crystal & space group & theory & mean electron effective mass [m_e] \\
\hline
rhombohedral CrInO$_{3}$ & R3c, rhombohedral & vdW-DF2 & 0.41 \\
rhombohedral TiSi$_{2}$N$_{4}$ & R3m, rhombohedral & r²SCAN+rVV10 & 0.85 \\